DFT results

At the r²SCAN, with independent particles level, Ca₂Ga₇Ge (P4̄m2) shows a film's extinction coefficient k at 193 nm of 2.31 and a film's refractive index n at 193 nm of 0.69.

At the PBEsol level, hexagonal divanadium nitride shows a resistivity at 300 K of 29.8 μΩ cm.

According to derived from HSE06, and from the Bethe-Salpeter equation (on r²SCAN's bands, from G0W0's gap), with any spin-orbit correction, GaO₄ScZn (P4₁22) (gap: G0W0) has a photon energy of the first bright exciton, with its try's spin-orbit shift of 5.38 eV.

At the r²SCAN with independent particles and HSE06's gap level, Ge₃O₁₂Sc₂Sr₃ garnet shows a Abbe number of 48.2, a spread of the onset of absorption between polarisations of 0.00 eV, an electronic permittivity by independent particles of 3.30, a limiting solar efficiency of a film 500 nm thick of 0.0 % and an absorption coefficient at 589 nm of 0.00 per μm.

According to r²SCAN+rVV10, HgS₃Zn₂ (Cc) has a density of 5.59 g/cm³, an energy above competing phases of 21 meV/atom and a cohesive energy of 2.92 eV/atom.

At the Meep, on r²SCAN with the gap of HSE06 level, Y2Mn2O7 (Fd-3m) shows a wire-grid extinction ratio at 365 nm of 13.6 dB and a wire-grid transmittance at 365 nm of 77 %.

At the Boltzmann equation in r²SCAN+rVV10, with S's mass set to 79 level, magnesium gallium sulfide (I4̄) (temperature: 300, mass of: S, mass: 79.0) shows a share of the lattice thermal conductivity that is tunnelling between modes at 300 K by the Boltzmann equation in r2SCAN, with one element's mass changed of 1.00 %, a share of the heat-carrying phonons' scattering that is by four-phonon collisions at 300 K by the Boltzmann equation in r2SCAN, with one element's mass changed of 7.0 %, a free path beyond which half of the heat is carried at 300 K by the Boltzmann equation in r2SCAN, with one element's mass changed of 76.7 nm, a lattice thermal conductivity along a at 300 K by the Boltzmann equation in r2SCAN, with one element's mass changed of 7.21 W/(m K), a lattice thermal conductivity along b at 300 K by the Boltzmann equation in r2SCAN, with one element's mass changed of 7.21 W/(m K) and a lattice thermal conductivity along c at 300 K by the Boltzmann equation in r2SCAN, with one element's mass changed of 10.69 W/(m K).

At the r²SCAN level, AsFSrZn (P4/nmm) shows a lattice thermal conductivity in its best direction at 300 K by the Boltzmann equation in r2SCAN of 4.86 W/(m K).

According to r²SCAN, BaGa₂Rh₂ (I4/mmm) (no spin) has a volume of 20.7 Å³ per atom.

At the r²SCAN level, Cd₁₂Nd (I4/mmm) shows a volume of 22.1 Å³ per atom.

According to r²SCAN, Hf₃O₈Sn (P1) has a density of 9.29 g/cm³, an energy above competing phases of 34 meV/atom and a cohesive energy of 7.04 eV/atom.

According to r²SCAN+DMFT at 600 K with a fixed double counting, FeNi6Ge (Fm-3m) (double counting: fixed, bands: r2scan, kelvin: 600) has a resistivity's change with a tenth of the assumed scattering rate of 28 %, a paramagnet's power factor at 600 K by DMFT of 0.9 μW/(cm K²) and a paramagnet's electronic thermal conductivity at 600 K by DMFT of 13.8 W/(m K).

According to r²SCAN+rVV10, CdCu₂SSnTe₃ (Cm) has a formation energy of -0.30 eV per atom.

At the HSE06, with r²SCAN's spin-orbit correction level, Br₃InMg (Pnma) shows a theoretical band gap in the photodiode of 2.30 eV.

According to r²SCAN, intrinsic part, bands filled at 300 K, Bi₂CdPb₂ (I4/mmm) has a spin Hall conductivity in r2SCAN with the spin along its own flow of 25 ħ/e S/cm and a spin Hall conductivity in r2SCAN of 951 ħ/e S/cm.

At the r²SCAN level, Mg₇N₆Si (Ibam) shows a bulk modulus of 130 GPa.

At the r²SCAN+rVV10 level, the (112) Bi₂NdZn surface (P4/nmm) shows a surface energy of 0.55 J/m².

According to r²SCAN+rVV10, As₂InPd₇ (I4/mmm) has a bulk modulus of 162 GPa.

At the a calculation of effective masses (r²SCAN on HSE06's structure, without spin-orbit coupling) level, PbBi2Nb2O9 (I4/mmm) shows an electrons' distance to the next band at their edge of 0.00 eV, a holes' least distance to the next band, among the states near their edge of 0.72 eV, a hole mass in the lightest direction of 0.56 mₑ, a distance from the holes' edge to the other spin's of 0.00 eV and a holes' distance to the next band at their edge of 0.80 eV.

At the r²SCAN+rVV10, harmonic level, PtSnTh (F4̄3m) (element: Pt) shows a lowest optical phonon at Γ (negative if imaginary) by r2SCAN of 112 cm⁻¹, a highest phonon at Γ without the LO shift by r2SCAN of 145 cm⁻¹, a lowest phonon among the waves that double the cell (negative if imaginary) by r2SCAN of 61 cm⁻¹, a most imaginary phonon (negative, or 0 if there is none) by r2SCAN of 0 cm⁻¹, a top of the phonon spectrum by r2SCAN of 163 cm⁻¹ and a mean phonon frequency by r2SCAN of 107 cm⁻¹.

At the Boltzmann equation in r²SCAN+rVV10 level, PSe₂ (P2₁) shows a share of the lattice thermal conductivity that is tunnelling between modes at 300 K by the Boltzmann equation in r2SCAN of 8.00 %, a ratio of the best direction's lattice thermal conductivity to the worst's at 300 K by the Boltzmann equation in r2SCAN of 1.83, a lattice thermal conductivity in its worst direction at 300 K by the Boltzmann equation in r2SCAN of 0.67 W/(m K), a mean width of the phonons, as a share of their frequency, at 300 K by the Boltzmann equation in r2SCAN of 1.50 % and a mean lattice thermal conductivity at 300 K by the Boltzmann equation in r2SCAN of 0.90 W/(m K).

According to AMSET without the carriers' screening of phonons (r²SCAN's bands fitted to HSE06's, with spin-orbit coupling), wurtzite-stannite Cu₂MgS₄Si has a mobility of holes at 900 K by AMSET of 4 cm²/(V s), a peak power factor with holes at 900 K by AMSET of 9.1 μW/(cm K²), a Seebeck coefficient with 10¹⁹ holes per cm³ at 900 K by AMSET of 521 μV/K, a peak figure of merit with holes at 900 K for an assumed lattice of 0.57, a mobility of holes at 900 K by AMSET along the second-best axis of 3 cm²/(V s) and a rate at which polar phonons scatter holes in the pure crystal at 900 K of 245.0 per ps.

According to r²SCANh, Ba₂Nb₂O₇ (Cmcm) has an electronic permittivity of 4.44, a lowest optical vibration at Γ of -97 cm⁻¹ and a highest vibration at Γ, with the longitudinal shift of 885 cm⁻¹.

At the Boltzmann equation in r²SCAN level, AgInMg₂Te₄ (I4̄2m) shows a share of the lattice thermal conductivity that is tunnelling between modes at 300 K by the Boltzmann equation in r2SCAN of 2.48 %, a ratio of the best direction's lattice thermal conductivity to the worst's at 300 K by the Boltzmann equation in r2SCAN of 1.07, a lattice thermal conductivity in its worst direction at 300 K by the Boltzmann equation in r2SCAN of 2.68 W/(m K), a mean width of the phonons, as a share of their frequency, at 300 K by the Boltzmann equation in r2SCAN of 1.56 % and a mean lattice thermal conductivity in r2SCAN at 300 K of 2.8 W/(m K).

At the HSE06, on the structure from r²SCAN+U, of the electrons alone, at long wavelengths level, Ca₂H₆NiO₆ (P2₁/c) shows a birefringence of 0.011 and a refractive index of 1.707.

At the r²SCAN level, the (001) BiScSe surface (P4/nmm) shows a surface energy of 0.34 J/m².

At the r²SCAN+rVV10 level, Ba₃Ga₄Zn₂ (P6̄m2) shows a bulk modulus of 41 GPa.

At the r²SCAN, for the best-conducting or the mean polarisation level, Cu₃Th (P6₃/mmc) (remark: above a zero of ε1 at 0.63 eV that is too damped to count) shows an energy of the lowest plasmon for the best-conducting or the mean polarisation of 13.05 eV.

According to r²SCAN+rVV10, Rh3Te8 (R-3) has a shear modulus of 50 GPa and a Young's modulus of 121 GPa.

According to G0W0@r²SCAN (with r²SCAN's spin-orbit coupling added), ordered Hg₀.₅Zn₀.₅S (R3m) has a theoretical least direct gap by G0W0 with spin-orbit coupling of 1.48 eV and a theoretical excess of the least direct gap over the band gap by G0W0 with spin-orbit coupling of 0.00 eV.

At the r²SCAN+U+rVV10 level, calcium superoxide (I4/mcm) shows a net magnetic moment of 0.00 μB per atom.

At the r²SCAN level, the (111) surface of A15 V3Ir (Pm-3n) shows a surface energy of 3.43 J/m².